Formula; Symmetry; Theory; Result
monoclinic Ag2Ni2Cd3Sn3; Pm; DFT (PBE); "density 8.296 g/cm³; mean distance to the nearest neighbour 2.702 Å; lattice constant a 5.546 Å; lattice constant b 4.530 Å; lattice constant c 8.178 Å; β of the conventional cell 90.22 °"
monoclinic Ti5Ni2PdSi8; Pm; DFT (PBEsol); "density 5.155 g/cm³; mean distance to the nearest neighbour 2.422 Å; lattice constant a 6.248 Å; lattice constant b 3.685 Å; lattice constant c 9.660 Å; β of the conventional cell 94.92 °"
monoclinic Nb2ZrTiO8; Pm; DFT (PBEsol); "density 5.923 g/cm³; mean distance to the nearest neighbour 2.029 Å; lattice constant a 5.283 Å; lattice constant b 3.260 Å; lattice constant c 7.715 Å; β of the conventional cell 107.1 °"
monoclinic In4Al2As5N; Cm; DFT (PBE); "density 5.048 g/cm³; mean distance to the nearest neighbour 2.395 Å; lattice constant a 21.49 Å; lattice constant b 4.148 Å; lattice constant c 6.654 Å; β of the conventional cell 90.36 °"
SiGe3; P-4m2; DFT (PBE); "density 4.444 g/cm³; mean distance to the nearest neighbour 2.452 Å; mean distance from Si to its 4 nearest neighbours 2.442 Å; mean distance from Ge to its 4 nearest neighbours 2.469 Å"